First-principles data

According to r²SCAN+rVV10, Ba2MgAu [R3m] has an elastic constant (C11) of 28.3 GPa, an elastic constant (C12) of 22.3 GPa, an elastic constant (C13) of 8.8 GPa, an elastic constant (C33) of 17.6 GPa, an elastic constant (C44) of 5.3 GPa and an elastic constant (C14) of 1.7 GPa.
According to r²SCAN+rVV10, NiPtSe4 [P2/m] has an elastic constant (C44) of 60.1 GPa, an elastic constant (C55) of 17.3 GPa, an elastic constant (C66) of 21.3 GPa, an elastic constant (C15) of 1.0 GPa, an elastic constant (C25) of 14.0 GPa and an elastic constant (C35) of -14.2 GPa.
According to DFT (r2SCAN), KB$_{21}$H$_{18}$ [C2] has an elastic constant (C11) of 16.7 GPa, an elastic constant (C12) of 4.2 GPa, an elastic constant (C13) of 6.8 GPa, an elastic constant (C22) of 17.9 GPa, an elastic constant (C23) of 4.7 GPa and an elastic constant (C33) of 24.5 GPa.
According to DFT (r2SCAN), MgAl$_{2}$B$_{28}$ [Cm] has an elastic constant (C44) of 141 GPa, an elastic constant (C55) of 198 GPa, an elastic constant (C66) of 137 GPa, an elastic constant (C15) of -53.8 GPa, an elastic constant (C25) of -3.9 GPa and an elastic constant (C35) of 10.0 GPa.